AsOF (space group No. 62)
functional: SevenNet-0+D3(BJ) (machine-learned potential)
volume: 14.4 Å³/atom